Computed values

DFT-PBEsol predicts that K substituting for Cs in Cs2NpBr6 (Fm-3m) (1 in 8) has a unit-cell parameter a of 10.95 Å, a doped-site bond distance d_avg, averaged over the 12 nearest neighbours of 3.817 Å and a relative variation of the volume per atom of -0.455 %.
DFT-HSE06 predicts that Cl substituting for I (site 1 of 2) in rhombohedral SnSrNa2I6 (R3) (1 out of 18) has a unit-cell parameter a of 8.082 Å, a unit-cell edge length c of 21.91 Å, a doped-site bond distance d_avg, averaged over the 4 nearest neighbours of 2.946 Å and a relative variation of the volume per atom of -1.907 %.
DFT-r2SCAN predicts that Bi substituting for Y (12-fold site) in hexagonal Y8Te (P-62m) (1 out of 24) has a unit-cell parameter a of 9.322 Å, a unit-cell edge length c of 3.841 Å, a doped-site bond distance d_avg, averaged over the 12 nearest neighbours of 3.562 Å and a relative variation of the volume per atom of -0.584 %.
DFT-r2SCAN gives tetragonal Pd7ScGe2 (I4/mmm) a unit-cell parameter a of 4.013 Å, a unit-cell edge length c of 19.99 Å, a theoretical density of 9.646 g/cc, a mean nearest-neighbour distance of 2.560 Å and a shortest interatomic distance d_min of 2.479 Å.
DFT-HSE06 predicts that Se substituting for Ge in hexagonal Bi2Ge3O9 (P63/m) (1 out of 6) has a unit-cell parameter a of 7.214 Å, a unit-cell edge length c of 9.959 Å, a doped-site bond distance d_avg, averaged over the 4 nearest neighbours of 1.975 Å and a relative variation of the volume per atom of 1.258 %.
DFT-r2SCAN gives monoclinic Al5Ga3As7Sb (Cm) a unit-cell parameter a of 13.45 Å, a unit-cell parameter b of 4.060 Å and a unit-cell edge length c of 14.05 Å.
DFT-PBEsol predicts that a (101)-oriented film of Sn2PdMg2 (roughly 9 angstroms thick, using the ordered phase's crystallographic axes) has a unit-cell parameter a of 4.655 Å, a unit-cell parameter b of 20.13 Å, a mean nearest-neighbour distance of 2.699 Å and a thickness between the outermost atoms of 7.733 Å.
DFT-r2SCAN predicts that cubic MoTa3 (Fm-3m) has a unit-cell parameter a of 6.526 Å.